tetragonal Ir-Cu-Zn compound IrCuZn₂ (I4/mmm) by DFT (r2SCAN) → Zn quadrupolar coupling constant C_Q (absolute value) 6.15 MHz, highest Zn NQR frequency 1.85 MHz
CuAl2AsSe2 (I-4m2) by DFT (r2SCAN) → Al quadrupolar coupling constant C_Q (absolute value) 2.99 MHz, highest Al NQR frequency 0.870 MHz, V_zz at the As nucleus 0.88 ×10²¹ V/m², EFG asymmetry (As) 0.00, As quadrupolar coupling constant C_Q (absolute value) 6.63 MHz, highest As NQR frequency 3.32 MHz
tetragonal V-Cr-Ru compound V₂CrRu (P4/mmm) by DFT (r2SCAN) → Cr quadrupolar coupling constant C_Q (absolute value) 5.23 MHz, highest Cr NQR frequency 2.62 MHz, V_zz at the Ru nucleus -1.38 ×10²¹ V/m², EFG asymmetry (Ru) 0.00, Ru quadrupolar coupling constant C_Q (absolute value) 15.3 MHz, highest Ru NQR frequency 4.60 MHz
triclinic Ni-Cu-Zn compound Ni₂CuZn₉ (P1̄) by DFT (r2SCAN) → Cu quadrupolar coupling constant C_Q (absolute value) 8.88 MHz, highest Cu NQR frequency 4.51 MHz
tetragonal strontium calcium platinum germanide Sr₂CaPt₄Ge₃ (P4̄m2) by DFT (r2SCAN) → Ca quadrupolar coupling constant C_Q (absolute value) 2.68 MHz, highest Ca NQR frequency 0.575 MHz
Ca8In2Bi (C2/m) by DFT (r2SCAN) → Bi quadrupolar coupling constant C_Q (absolute value) 134 MHz, highest Bi NQR frequency 21.3 MHz
tetragonal La-Al-Sn compound LaAlSn₂ (P4/mmm) by DFT (r2SCAN) → Al quadrupolar coupling constant C_Q (absolute value) 6.86 MHz, highest Al NQR frequency 2.06 MHz, V_zz at the Sn nucleus 16.7 ×10²¹ V/m², EFG asymmetry (Sn) 0.57
hexagonal AlTi₄AsN₂ (P6̄m2) by DFT (r2SCAN) → As quadrupolar coupling constant C_Q (absolute value) 62.4 MHz, highest As NQR frequency 31.2 MHz, V_zz at the N nucleus -0.08 ×10²¹ V/m², EFG asymmetry (N) 0.00, N quadrupolar coupling constant C_Q (absolute value) 0.042 MHz, highest N NQR frequency 0.031 MHz
tetragonal Mo-Cr-Rh compound MoCr₂Rh₅ (I4/mmm) by DFT (r2SCAN) → Cr quadrupolar coupling constant C_Q (absolute value) 2.44 MHz, highest Cr NQR frequency 1.22 MHz
tetragonal Ca-Ta-Al compound CaTa₂Al₄ (I4/mmm) by DFT (r2SCAN) → Ta quadrupolar coupling constant C_Q (absolute value) 1985 MHz, highest Ta NQR frequency 425 MHz, V_zz at the Al nucleus -3.42 ×10²¹ V/m², EFG asymmetry (Al) 0.58, Al quadrupolar coupling constant C_Q (absolute value) 12.1 MHz, highest Al NQR frequency 3.44 MHz
tetragonal Sc-Ti-Zn compound ScTi₃Zn₄ (P4/mmm) by DFT (r2SCAN) → Zn quadrupolar coupling constant C_Q (absolute value) 2.77 MHz, highest Zn NQR frequency 0.828 MHz
monoclinic potassium lithium bismuth sulfide KLi₂Bi₃S₆ (C2/m) by DFT (r2SCAN) → Li quadrupolar coupling constant C_Q (absolute value) 0.071 MHz, highest Li NQR frequency 0.041 MHz
monoclinic rubidium sodium indium bromide Rb₂Na₃InBr₆ (C2/m) by r²SCAN+rVV10 → In quadrupolar coupling constant C_Q (absolute value) 33.1 MHz, highest In NQR frequency 5.51 MHz
tetragonal lanthanum cobalt rhodium arsenide LaCoRhAs₂ (P4/nmm) by DFT (r2SCAN) → Co quadrupolar coupling constant C_Q (absolute value) 38.9 MHz, highest Co NQR frequency 8.33 MHz, V_zz at the Rh nucleus -3.92 ×10²¹ V/m², EFG asymmetry (Rh) 0.00
tetragonal Ti-Ta-Zn compound Ti₂TaZn (P4/mmm) by DFT (r2SCAN) → Ta quadrupolar coupling constant C_Q (absolute value) 1108 MHz, highest Ta NQR frequency 237 MHz, V_zz at the Zn nucleus -4.85 ×10²¹ V/m², EFG asymmetry (Zn) 0.00, Zn quadrupolar coupling constant C_Q (absolute value) 14.3 MHz, highest Zn NQR frequency 4.29 MHz
monoclinic palladium copper antimonide Pd₄CuSb (C2/m) by DFT (r2SCAN) → Sb quadrupolar coupling constant C_Q (absolute value) 66.0 MHz, highest Sb NQR frequency 19.7 MHz